Computed values

Task: estimate the rev-vdW-DF2 result for OsTaSb (space group F$\bar{4}$3m).
Answer: volume 19.9 Å3/atom

Task: estimate the r2SCAN+rVV10 result for CuCl$_4$ (space group P$\bar{1}$).
Answer: volume 23.5 Å3/atom

Task: estimate the r2SCAN+U result for FeBa$_3$O$_4$ (space group R$\bar{3}$c).
Answer: volume 18.8 Å3/atom

Q: What does r2SCAN+rVV10 give for TiFe3P (space group P4/nmm)?
A: The volume is 12.5 Å3/atom.

Task: estimate the r2SCAN meta-GGA result for Ta$_2$H (ditantalum hydride) (space group R3).
Answer: volume 13.1 Å3/atom

Q: What does r2SCAN+rVV10 give for CrGaCsF$_6$ (space group P4$_1$)?
A: The volume is 15.6 Å3/atom.

Task: estimate the r2SCAN meta-GGA result for Co$_4$MgY$_3$ (space group Pmm2).
Answer: volume 19.7 Å3/atom

Q: What does DFT (PBE) give for NbMnO$_4$ (space group I4$_1$md)?
A: The volume is 11.3 Å3/atom.